Computed values

We ran DFT-r2SCAN on Ti4SnC2Se [#187] and found that its first-neighbor distance r(Ti–C) is 2.15 Å, its first-neighbor distance r(Ti–Se) is 2.61 Å and its first-neighbor distance r(Ti–Sn) is 2.97 Å. We ran r²SCAN+rVV10 on Cs2PaCl2F4 [#12] and found that its theoretical bandgap energy is 1.42 eV. We ran r²SCAN+U on MnCmTeO6 [C2/c] and found that its electron band mass is 3.10 m_e. We ran r²SCAN+rVV10 on FrGdCdTe3 [Cmcm] and found that its a-axis hole effective mass is 0.25 m_e, its hole mass parallel to the c-axis is 1.2 m_e and its mh* (∥ b) is 2.8 m_e.